DFT results

harmonic transition-state theory on optB88-vdW//rev-vdW-DF2 run on the reaction SiH2OH* → SiHOH* + H* on Mo(321) (remark: the same calculation in rev-vdW-DF2 missed its lab check on barriers) finished: lg(k_fwd/s⁻¹) at 200 °C = 12.7, lg(k_fwd/s⁻¹) at 300 °C = 12.8, lg(k_fwd/s⁻¹) at 400 °C = 12.9, log₁₀(k_−1/s⁻¹), reverse step, per site with θ = 1 for each reacting adsorbate, T = 300 °C = 8.9
harmonic transition-state theory on RPBE//rev-vdW-DF2 run on the reaction CH3C(CH2)O* → CH2C(CH2)O* + H* on Ru(10-15) finished: lg(k_fwd/s⁻¹) at 200 °C = 6.9, lg(k_fwd/s⁻¹) at 300 °C = 7.8, lg(k_fwd/s⁻¹) at 400 °C = 8.5, log₁₀(k_−1/s⁻¹), reverse step, per site with θ = 1 for each reacting adsorbate, T = 300 °C = 7.1